Calculated properties

## Zn3In2N4 in #160
r²SCAN results
net spin moment: 0.0 Bohr magnetons per atom

## Zn3Mn5O8 in #166
r²SCAN+U results
magnetisation μ₀M with spins free to rotate: 0.00 T
net magnetisation per magnetic atom with non-collinear spins allowed: 0.00 μ_B

## MnZrGeN3 in #5
r²SCAN results
average volume per atom: 12 Å3/atom

## CrNiSi2 in #4
r²SCAN results
enthalpy of formation: -0.3 eV/atom

## Cu2GeMoO6 in P-1
r²SCAN results
calculated electronic band gap: 1.0 eV

## MgZnSe2 in I-42d, (110) surface
r²SCAN results
ionization potential (IP): 6.2 eV

## ThCr2Si2-type SrCo2Si2 in #139, (105)-oriented surface, ISPIN = 1
r²SCAN results
E_vac − EF: 2.9 eV

## CaMoFe in P21/m
r²SCAN results
average volume per atom: 20 Å3/atom